Computed values

| Compound | Method | Energy from the start [eV] |
|---|---|---|
| Si: silicon with 1 Al, 1 Si and 1 H added, in charge state +2, structure fea09e | PBEsol | 0.67 |
| MoS2: monolayer MoS2 with 3 O added, structure 8e96b4 | r2SCAN meta-GGA | -1.19 |
| Ru: the Ru(0001) surface with 3 N and 3 H added, and 1 Ru removed, structure 624d21 | PBEsol | -0.49 |
| SiC: 4H-SiC with 1 O added, and 2 C and 1 Si removed, in charge state +2, structure fff254 | PBEsol | -2.67 |
| HfO2: polar orthorhombic HfO2 with 2 Si and 2 H added, and 2 Hf removed, structure 7560b3 | PBEsol | -2.40 |
| Cu: the Cu(100) surface with 1 Cu, 1 O and 1 H added, structure 779f27 | PBEsol | -0.02 |
| SiO2: α-quartz with 1 N and 1 O added, structure 6a3285 | PBEsol | -3.49 |
| Al2O3: α-Al2O3 with 4 N added and 2 O removed, in charge state −2, structure a47340 | r2SCAN meta-GGA | -2.59 |
| BN: monolayer hexagonal BN with 3 C added and 2 N removed, structure 2b9934 | r2SCAN meta-GGA | -5.14 |
| TiN: the TiN(001) surface with 1 N and 4 O added, structure 96cb8f | r2SCAN meta-GGA | -8.43 |
| GaN: GaN with 1 Mg and 1 Zn added, and 2 Ga and 1 N removed, structure 826910 | r2SCAN meta-GGA | -1.07 |